Computed values

We ran r2SCAN on Zr4AuC2 (space group Cmcm) and found that its 4d orbital population per Zr atom (occupied states) is 2.9, its DOS-weighted average of E − EF over occupied Zr 4d states is -2.33 eV, its 5d orbital population per Au atom (occupied states) is 9.4, its DOS-weighted average of E − EF over occupied Au 5d states is -5.49 eV, its 2p orbital population per C atom (occupied states) is 3.3 and its DOS-weighted average of E − EF over occupied C 2p states is -2.84 eV.

When Ba2PtAuIn4 (space group Amm2, #38) is calculated with r2SCAN, the 5p orbital population per Ba atom (occupied states) is 6.0, the DOS-weighted average of E − EF over occupied Ba 5p states is -14.00 eV, the 5d orbital population per Pt atom (occupied states) is 9.1, the DOS-weighted average of E − EF over occupied Pt 5d states is -3.12 eV, the 5d orbital population per Au atom (occupied states) is 9.6 and the DOS-weighted average of E − EF over occupied Au 5d states is -4.96 eV.

We ran r2SCAN on MnIrPtGa (space group I-4m2, #119) and found that its 3d orbital population per Mn atom (occupied states) is 5.5, its DOS-weighted average of E − EF over occupied Mn 3d states is -3.28 eV, its 5d orbital population per Ir atom (occupied states) is 8.2, its DOS-weighted average of E − EF over occupied Ir 5d states is -3.02 eV, its 5d orbital population per Pt atom (occupied states) is 9.0 and its DOS-weighted average of E − EF over occupied Pt 5d states is -4.09 eV.

When Y6RhAs2 (space group P-62m, #189) is calculated with r2SCAN+rVV10, the 4p orbital population per As atom (occupied states) is 3.9 and the DOS-weighted average of E − EF over occupied As 4p states is -3.39 eV.

We ran r2SCAN on SnP2O6 (tin(II) metaphosphate) (space group C222_1, #20) and found that its 5s orbital population per Sn atom (occupied states) is 1.8, its centroid of the occupied Sn 5s PDOS (E_VBM = 0) is -2.93 eV, its 5p orbital population per Sn atom (occupied states) is 1.0, its centroid of the occupied Sn 5p PDOS (E_VBM = 0) is -3.68 eV, its 3p orbital population per P atom (occupied states) is 1.1 and its centroid of the occupied P 3p PDOS (E_VBM = 0) is -6.52 eV.

When NaIn(AsO4)F (space group C2/c, #15) is calculated with r2SCAN, the 4p orbital population per As atom (occupied states) is 1.2, the centroid of the occupied As 4p PDOS (E_VBM = 0) is -4.13 eV, the 2p orbital population per O atom (occupied states) is 5.0, the centroid of the occupied O 2p PDOS (E_VBM = 0) is -1.82 eV, the 2p orbital population per F atom (occupied states) is 5.6 and the centroid of the occupied F 2p PDOS (E_VBM = 0) is -3.42 eV.

When C16H20Cl2CuN4O10 (space group P-1) is calculated with r2SCAN+rVV10, the 2p orbital population per C atom (occupied states) is 2.7, the centroid of the occupied C 2p PDOS (E_VBM = 0) is -5.04 eV, the 2p orbital population per O atom (occupied states) is 4.7, the centroid of the occupied O 2p PDOS (E_VBM = 0) is -3.61 eV, the 3p orbital population per Cl atom (occupied states) is 1.4 and the centroid of the occupied Cl 3p PDOS (E_VBM = 0) is -8.09 eV.

When KLaCdO3 (space group P2_1/m, #11) is calculated with r2SCAN, the 3p orbital population per K atom (occupied states) is 5.9, the centroid of the occupied K 3p PDOS (E_VBM = 0) is -12.10 eV, the 5d orbital population per La atom (occupied states) is 1.2, the centroid of the occupied La 5d PDOS (E_VBM = 0) is -1.81 eV, the 4f orbital population per La atom (occupied states) is 0.3 and the centroid of the occupied La 4f PDOS (E_VBM = 0) is -0.86 eV.